DFT results

1. Zn₄TeSe₃ (space group R3m, rhombohedral), (10-116) slab, Zn₄TeSe₃-terminated, with Zn₄TeSe₃ beneath, from the bulk band edges: r2SCAN+rVV10 ionization energy 5.2 eV
2. Ag3BiO3 (space group I41), O vacancy, site 8b at 0.04 0.91 0.66, in equilibrium with the phases into which the crystal would decompose: r2SCAN with HSE06 band edges (remark: further charges may be stable) formation energy with Fermi level at valence band top (charge +2) -0.14 eV, formation energy with Fermi level at valence band top (charge +1) 0.88 eV, formation energy with Fermi level at valence band top (charge 0) 1.94 eV, formation energy with Fermi level at valence band top (charge -1) 4.39 eV, formation energy with Fermi level at valence band top (charge -2) 6.14 eV
3. h-BN (space group P63/mmc), N on B's site next to a vacancy of B: HSE06 (remark: the host may rearrange around N_B–v_B(-3); N_B–v_B(-3) may not be converged; the host may rearrange around N_B(-1); v_B(-3) may not be converged; v_B can rearrange into a lower defect) binding energy (positive if they attract) (Fermi level at the conduction band's bottom) 0.80 eV
4. Mg₂Ti₃O₈ (space group P6₃mc, hexagonal), Hᵢ: HSE06 (remark: further charges may be stable) transition level above valence band (+1/0) 3.91 eV, transition level below conduction band (+1/0) 0.48 eV
5. Nb4N5 (space group I4/m), (101) surface, ending in N over Nb: r2SCAN work function 3.6 eV
6. Zr2Pd2GaBi (space group I-42d), (001) surface, ending in Zr over GaBi: r2SCAN work function 3.6 eV
7. Sr2Co(BO3)2 (space group C2/m), (20-1) surface, ending in O over B, from the bulk band edges: HSE06 ionization energy 7.1 eV
8. CsUVO₆ (space group P2₁/c, monoclinic), (021) slab, terminated by O (out of CsUV₂O₉), with CsUV₂O₈ (out of CsUV₂O₉) and O beneath: r2SCAN calculated gap at face 1.69 eV
9. Tb₃WO₆(BO₃) (space group P6₃, hexagonal), Si_B: r2SCAN with HSE06 band edges (remark: 4f levels left out) transition level above valence band (+1/0) 4.00 eV, transition level below conduction band (+1/0) 0.86 eV, transition level above valence band (0/-1) 4.02 eV, transition level below conduction band (0/-1) 0.84 eV
10. α-quartz silicon(IV) oxide, diffusion of the C_O-v_O complex, charge state 0, unpaired electrons: 2: r2SCAN (remark: The r2SCAN search in the smaller supercell gave a path whose top lies 0.2 eV above this path's highest saddle in that same cell) migration barrier (in all three dimensions) 4.34 eV
11. TlYbS₂ (space group R-3m, rhombohedral), (10-11) slab, terminated by a half-occupied layer of Tl, with S beneath: r2SCAN tensile surface stress averaged over directions 0.5 N/m
12. Ag2HfTe3 (space group C2/m), (100) surface, ending in Ag over Te, from the bulk band edges: r2SCAN+rVV10 electron affinity 4.0 eV
13. IGZO (space group Cmcm, orthorhombic), Li_Zn, under the most favorable growth conditions for the defect: r2SCAN with HSE06 band edges (remark: further charges may be stable) formation energy with Fermi level in mid gap 1.13 eV
14. WZ aluminium arsenide, O_As, under the most favorable growth conditions for the defect: r2SCAN with HSE06 band edges formation energy with Fermi level at valence band top (charge +1) 1.70 eV, formation energy with Fermi level at valence band top (charge 0) 3.01 eV, formation energy with Fermi level at valence band top (charge -1) 4.42 eV, formation energy with Fermi level at valence band top (charge -2) 7.02 eV, formation energy with Fermi level at valence band top (charge -3) 9.81 eV
15. Sb8Se3S9 (space group P-1): r2SCAN+rVV10 energy above hull 4 meV/atom, cohesive energy 3.22 eV/atom, density 4.91 g/cm³, formation energy with spin-orbit coupling -0.298 eV/atom
16. Ca₂BiGaO₆ (space group P2₁/c, monoclinic), Tm_Ca: HSE06 (remark: further charges may be stable; 4f levels left out) transition level above valence band (+1/0) 2.72 eV, transition level below conduction band (+1/0) 0.02 eV